DFT results

BN [#194], starting from the NiAs-type structure / non-SCC DFTB+LJ (tight binding) (remark: doubtful: it includes the strain energy of another functional's geometry) / total-energy difference E − E_P63/mmc 3303 meV per atom